First-principles data

Al1 In1 P2 [P-4m2], Rh_Al defect | DD-RSH-CAM (remark: a lower state may be missing) | emission FWHM at 300 K for electron capture in charge state +1: 0.30 eV